DFT results

Within DFT (r2SCAN), an O vacancy near the interface of SiO2 on polar 4H-SiC surfaces (depth 5.0 Å from interface 1 into amorphous SiO2, 4H-SiC Si face (0001)) (remark: one site in one model; one charge is only metastable; the same calculation in HSE06 missed its lab check) is found to have an E(+2/0) − E_V in terms of the 4H-SiC valence band edge of -0.46 eV and an E(+1/0) − E_V in terms of the 4H-SiC valence band edge of -0.94 eV. Ta substituting for Zr (Ta_Zr) in HfZrO4 (P21) (ordered alloy) was studied in hybrid DFT (HSE06) (remark: this method missed its lab check), where its lowest stable defect charge state equals -3 e. Within RPBE//r²SCAN+rVV10, the reaction In(CH3)3(g) → In(CH3)2* + CH3* (dissociative adsorption; In(CH3)2 goes to the Ge rest atom and CH3 to the Ge adatom) at an adatom and the nearest rest atom (bare Ge and bare Ge) on clean Ge(111)-(2×2) adatom reconstruction (1.66 nm² surface cell) (remark: r2SCAN+rVV10 missed its lab check on barriers) is found to have an E_a (relative to the adsorbed state) of 0.23 eV, a ΔE_TS with reactants at infinite separation as reference of 0.24 eV and a backward reaction barrier of 0.97 eV. An O atom (neighbours Ga at 1.86 Å (which has 4 O), Ga at 1.91 Å (4 O), Ga at 1.94 Å (4 O); 2.72 Å from the defect) at an O vacancy with one H 3.0 Å away (charge -1; as H on metal; the missing O was bonded to 3 Ga; the metals nearest to the vacant site are Ga at 1.4 Å, Ga at 1.7 Å, Ga at 2.2 Å, Ga at 3.5 Å and Ga at 3.5 Å) in amorphous indium-gallium oxide (1:5 In:Ga) was studied in r²SCAN ΔSCF (remark: not checked against measurements; a learned potential made the glass; metals trap two of the electrons, and in HSE06 such forms are almost never as stable as charge +1; includes a lasting rearrangement of the glass; without the cell's charged background, about 0.2 eV higher per unit of positive charge), where its O 1s binding energy relative to the average for oxygen in the defect-free film equals 0.96 eV. Within r²SCAN with a full core hole, the mean spectrum of 8 random O atoms in amorphous In-Ga-Zn-O (In:Ga:Zn = 3:1:2) (melt-quench model no. 6, without defects, 1 eV smearing, energy calibration from the experimental ZnO peak position) (remark: such values missed their lab check; a learned potential made the glass) is found to have an O K-edge onset energy (σ = 0.25 Mb) of 531.84 eV, a centre of gravity of the oxygen K-edge X-ray absorption spectrum over 528–548 eV of 538.47 eV and an O K-edge absorption peak energy (single peak) of 534.4 eV. Within rev-vdW-DF2//r²SCAN+rVV10, the etch step CH3Cl(g) → CH3 (on 3 Co) + Cl (on 3 Co) (CH3Cl breaking its C-Cl bond) on bare Co(0001) (0.84 nm² cell) (remark: not checked against measurements) is found to have a ΔE_ads before reaction (negative if bound) of -0.46 eV and a reaction energy relative to the separated reactants of -2.11 eV. Within DFT (r2SCAN), an O atom (bonded to 2 In and 2 Zn; 2.75 Å from the defect) at an O vacancy with one H 3.4 Å away (charge -1; as H on metal; the missing O was bonded to 3 In and 1 Zn; the metals nearest to the vacant site are In at 1.7 Å, Zn at 2.0 Å, Zn at 2.2 Å, Zn at 2.7 Å and Zn at 3.0 Å) in amorphous indium-zinc oxide (1:3 In:Zn) (remark: such values missed their lab check; a learned potential made the glass; it may ionize in a larger cell; metals trap two of the electrons, and in HSE06 such forms are almost never as stable as charge +1; the sign means little, as η is near 1) is found to have an electric quadrupole coupling constant C_Q of the O-17 nucleus of -1.80 MHz and a quadrupolar asymmetry parameter η_Q of 0.98. N substituting for the Ge atom at a dangling-bond site (three Ge back bonds) near the SiO2/Ge(001) interface (1.0 Å from interface 2 on the Ge side) was studied in HISS (remark: one site in one model; not checked against measurements), where its passivation reaction energy (negative if exothermic) exchanging atoms with N2 molecules and Ge (Fermi level at mid-gap of Ge) equals 1.14 eV.